Simulation summary

Calculations on the etch step (*O)3Si(OH) + HF(g) → (*O)2SiF(OH) + *OH (HF breaking the Si-O back bond, with a neighbouring group of the surface as the proton's relay) on α-cristobalite SiO2(101) with 4.9 single silanols per nm² (1.63 nm² cell) with r2SCAN+rVV10 yield a new silicon–fluorine bond length in the product of 1.60 Å, a length of the new O-H bond in the product (shorter of two) of 0.96 Å and a length of the new O-H bond in the product (longer of two) of 0.96 Å.